We ran transition-state theory on rev-vdW-DF2 on r2SCAN+rVV10 geometries on an isolated H<sub>2</sub> molecule on unsupported graphene with a V<sub>6</sub> pore (one hexagon removed) lined by 6 N atoms in place of C (remark: not checked against measurements; the molecule can also react with the sheet; rough, by a factor of ten or more; no tunnelling) and found that its log10(rate/s⁻¹) for single-pore barrier crossing from the gas (p = 1 bar, T = 25 °C) is 4.2 and its log10(rate/s⁻¹) for single-pore barrier crossing from the gas (p = 1 bar, T = 400 °C) is 6.3.